{"formula": "the reaction SiCH2CHCH2* → CH2CHCH2* + Si* on Ni/Si-terminated NiSi(111)", "xc": "RPBE//rev-vdW-DF2", "remark": "a pose that displaces a surface atom is lower", "energy barrier for the surface reaction from the adsorbed initial state [eV]": 0.07}
{"formula": "OSiO(a) → SiO(a) + O(a) on CoAl(110)-Al/Co", "xc": "r2SCAN+rVV10//rev-vdW-DF2", "remark": "the same calculation in rev-vdW-DF2 missed its lab check; the slab's lower magnetic state isn't used", "energy barrier for the surface reaction from the adsorbed initial state [eV]": 0.30}
{"formula": "loss of one F atom from adsorbed SiHF to the Rh(111) surface, leaving SiH* and F*", "xc": "RPBE//rev-vdW-DF2", "energy barrier for the surface reaction from the adsorbed initial state [eV]": 1.25}
{"formula": "loss of C2H5 from Al(CH3CH(CH3)O)(C2H5)* to give Al(CH3CH(CH3)O)* and C2H5* on the Al-terminated (110) surface of Al3Ti", "xc": "rev-vdW-DF2", "remark": "this method missed its lab check; the top lies below the separated reactants or products", "energy barrier for the surface reaction from the adsorbed initial state [eV]": 0.88}